oxygen vacancy point defect in non-crystalline In2O3, 180-atom supercell, sample 1, EF at the CBM, referenced to ½O2 by r2SCAN (remark: a learned potential made the glass; not checked against measurements; the highest saddle's energy is only estimated; corrected for the glass's own relaxation; a lower path may be missing) -> lowest formation energy plus long-range migration barrier (charge +2) 1.75 eV
interstitial hydrogen in amorphous indium gallium zinc oxide (In:Ga:Zn = 2:1:1), mean over samples, Fermi level at the conduction band minimum, against ½H2 by DD-PBE0 (remark: a learned potential made the glass; the activation energy is too high, to judge by measurements) -> lowest formation energy plus long-range migration barrier (charge +1) 0.47 eV
low-density a-InGaZnO4 containing one V_O, ρ = 5.53 g cm⁻³, 168-atom supercell, sample 1, EF at the CBM, referenced to ½O2 by HSE06 (remark: a learned potential made the glass; not checked against measurements) -> lowest formation energy plus long-range migration barrier (charge +2) 3.97 eV
interstitial hydrogen in amorphous Ga2O3, 180-atom supercell, sample 8, EF at the CBM, referenced to ½H2 by r2SCAN (remark: a learned potential made the glass; the activation energy is too high, to judge by measurements) -> lowest formation energy plus long-range migration barrier (charge +1) 1.00 eV
amorphous indium zinc oxide (In:Zn = 5:1 in atomic ratio) with interstitial hydrogen, 174-atom supercell, sample 2, EF at the CBM, referenced to ½H2 by HISS (remark: a learned potential made the glass; the activation energy is too high, to judge by measurements) -> lowest formation energy plus long-range migration barrier (charge +1) -0.09 eV
an O vacancy in amorphous Ga-Zn oxide (Ga:Zn = 5:1), mean over samples, Fermi level at the conduction band minimum, against ½O2 by r2SCAN (remark: a learned potential made the glass; not checked against measurements) -> lowest formation energy plus long-range migration barrier (charge +2) 4.79 eV
vacant O site in amorphous In–Ga–Zn oxide (In:Ga:Zn = 2:1:2), 161-atom supercell, sample 5, EF at the CBM, referenced to ½O2 by HSE06 (relaxed in HSE06) (remark: a learned potential made the glass; not checked against measurements; corrected for the glass's own relaxation) -> lowest formation energy plus long-range migration barrier (charge +2) 3.26 eV
oxygen vacancy (V_O) in amorphous gallium zinc oxide with Ga:Zn = 1:1, mean over samples, Fermi level at the conduction band minimum, against ½O2 by DD-PBE0 (remark: a learned potential made the glass; not checked against measurements) -> lowest formation energy plus long-range migration barrier (charge +2) 6.07 eV
amorphous indium gallium oxide (In:Ga = 1:1 in atomic ratio) with interstitial hydrogen, 180-atom supercell, sample 3, EF at the CBM, referenced to ½H2 by HSE06 (relaxed in HSE06) (remark: a learned potential made the glass; the activation energy is too high, to judge by measurements) -> lowest formation energy plus long-range migration barrier (charge +1) 0.44 eV
oxygen vacancy (V_O) in amorphous indium zinc oxide with In:Zn = 1:5, 150-atom supercell, sample 3, EF at the CBM, referenced to ½O2 by HSE06 (relaxed in HSE06) (remark: a learned potential made the glass; not checked against measurements; corrected for the glass's own relaxation; a lower path may be missing) -> lowest formation energy plus long-range migration barrier (charge +2) 3.23 eV
amorphous indium gallium oxide (In:Ga = 1:5 in atomic ratio) with interstitial hydrogen, 180-atom supercell, sample 8, EF at the CBM, referenced to ½H2 by r2SCAN (remark: a learned potential made the glass; the activation energy is too high, to judge by measurements) -> lowest formation energy plus long-range migration barrier (charge +1) 0.59 eV
interstitial hydrogen in amorphous indium gallium zinc oxide (In:Ga:Zn = 1:2:1), 171-atom supercell, sample 3, EF at the CBM, referenced to ½H2 by HISS (remark: a learned potential made the glass; the activation energy is too high, to judge by measurements) -> lowest formation energy plus long-range migration barrier (charge +1) 1.07 eV